{"compound": "tetragonal Si2GeC", "space_group": "P-4m2", "system": "uniaxial strain ε = -1.6% along [110]", "method": "PET-OMat-S (machine-learned potential)", "volume [Å³ per atom]": 15.3}